DFT results

formula  case  functional  remark  sum of Hf atomic spin populations [electrons]  sum of Mo atomic spin populations [electrons]  sum of O atomic spin populations [electrons]
monoclinic hafnium dioxide  interstitial molybdenum, charge +2, spin 1, about Ci symmetry  r2SCAN on HSE06 geometries  the ground state is unsure  0.03  1.53  0.44